First-principles data

| Crystal | Space group | Case | Theory | WF [eV] | lab value |
|---|---|---|---|---|---|
| TbAl2Ge2 | P-3m1 | (01-11) surface | DFT (r2SCAN) | 3.47 | - |
| B2 MgAg | Pm-3m | (211) surface | DFT (r2SCAN) | 3.69 | - |
| AsSn2Te(10-14) slab | R-3m | - | r²SCAN+rVV10 | 4.56 | - |
| AcSn3(110) slab | Pm-3m | - | DFT (LDA) | 3.90 | - |
| Ga6Pt3Sr(10-2) slab | P2_1/m | - | DFT (r2SCAN) | 3.39 | - |
| Ca2MgPd2(011) slab | Immm | - | DFT (r2SCAN) | 2.95 | - |
| vanadium dioxide(100) slab | Pbcn | - | DFT (r2SCAN) | 7.16 | VO2 (P21/c): work function 4.81 eV |
| C4HfNb3(10-12) slab | P-3m1 | - | DFT (r2SCAN) | 4.79 | - |
| ordered Mg0.2Cd0.05Zn0.75Cu(10-14) slab | R-3m | - | DFT (r2SCAN) | 4.05 | - |
| S3Sn2Th2Y(103) slab | I4/mmm | - | r²SCAN+rVV10 | 4.31 | - |
| ReRuB | Cmmm | (110) surface | DFT (r2SCAN) | 5.31 | - |
| Ba2Bi2O7Rb(001) slab | I4/mmm | - | DFT (r2SCAN) | 2.55 | - |
| Sc5Ta2B12 | Immm | (001) surface | DFT (r2SCAN) | 3.14 | - |
| CaCo2Fe2(001) slab | I4/mmm | - | DFT (r2SCAN) | 2.61 | - |
| Co2InP(001) slab | Pmmn | no spin | DFT-PBEsol | 3.62 | - |
| monoclinic tungsten dioxide(011) slab | - | - | DFT (r2SCAN) | 3.33 | WO2 (P21/c): work function 4.95 eV |